Calculated properties

According to r2SCAN meta-GGA, ZnCd<sub>2</sub>MgTe<sub>4</sub> in I-4 has a W<sub>adh</sub> with Ag(111) (DFT, r²SCAN) of 0.52 J m-2 and a W<sub>ad</sub>/W<sub>coh</sub> with Ag(111) (r2SCAN) of 0.29.
At the r²SCAN+rVV10 level, orthorhombic Ag2BaSnSe4 (100)/tetragonal Si3Ge (112) [diamond structure (110)] shows a work of separation W<sub>sep</sub> of 1.25 J m-2, a minimum distance across the interface d<sub>min</sub> of 2.25 Å and a dipole-induced potential shift at the interface of -0.159 eV.
At the r²SCAN+rVV10 with HSE06 band edges level, monolayer MoTe<sub>2</sub> contacted by Ti (10-10) (remark: the sheet didn't stay whole; this method failed a lab check: a barrier's change between two contacts, against spectra) shows an n-type SBH of 0.742 eV and a p-type SBH of 0.634 eV.
According to r²SCAN+rVV10, Pd (100) on HfTe<sub>3</sub> (001) has a work of separation W<sub>sep</sub> of 2.09 J m-2, a minimum distance across the interface d<sub>min</sub> of 2.57 Å and a contact potential difference V<sub>CPD</sub> of 0.254 eV.
According to HSE06 + spin-orbit coupling, the In<sub>0.375</sub>Al<sub>0.625</sub>P/MgS<sub>0.6875</sub>Se<sub>0.3125</sub> heterojunction on a (110) GaAs substrate has a VBO (In<sub>0.375</sub>Al<sub>0.625</sub>P − MgS<sub>0.6875</sub>Se<sub>0.3125</sub>) of 1.50 eV, a theoretical bandgap of In<sub>0.375</sub>Al<sub>0.625</sub>P of 2.19 eV and a theoretical bandgap of MgS<sub>0.6875</sub>Se<sub>0.3125</sub> of 3.99 eV.
At the r2SCAN meta-GGA level, pyrochlore Y2Ti2O7 in Fd-3m shows a density ρ of 4.98 g/cm3, a decomposition energy (negative if stable) of 9 meV per atom and a cohesion energy of 7.05 eV/atom. In the lab, it shows a density of 5030 kg/m³, or 5.03 g/cm³.
According to r²SCAN+rVV10, KH (100) on Ba<sub>3</sub>Nb<sub>2</sub>O<sub>8</sub> (01-12) has a work of separation W<sub>sep</sub> of 0.423 J m-2, a minimum distance across the interface d<sub>min</sub> of 2.56 Å and a dipole-induced potential shift at the interface of -0.188 eV.
At the r2SCAN meta-GGA level, the TiN/In<sub>2</sub>AsP (001) metal-semiconductor junction shows a γ<sub>int</sub> of 1.51 J m-2.
At the r²SCAN+rVV10 level, P63/mmc K3Bi(10-10) on P63mc ZnO(10-10) shows a work of separation W<sub>sep</sub> of 1.06 J m-2, a minimum distance across the interface d<sub>min</sub> of 2.63 Å and a dipole-induced potential shift at the interface of -2.23 eV.
At the r2SCAN meta-GGA level, Ga<sub>2</sub>Sr<sub>3</sub>O<sub>6</sub> in I4/mmm shows a r2SCAN-calculated ε<sub>inf</sub> of 3.79.
At the r²SCAN+rVV10 level, CdCN<sub>2</sub> (01-12) on Ta<sub>3</sub>N<sub>5</sub> (110) shows a work of separation W<sub>sep</sub> of 1.61 J m-2, a minimum distance across the interface d<sub>min</sub> of 2.21 Å and a dipole-induced potential shift at the interface of -1.13 eV.
According to r²SCAN+rVV10, MnIr (112) on Sb<sub>2</sub>S<sub>3</sub> (101), lattice match 2 (remark: this method failed a lab check: work of separation) has a work of separation W<sub>sep</sub> of 2.34 J m-2.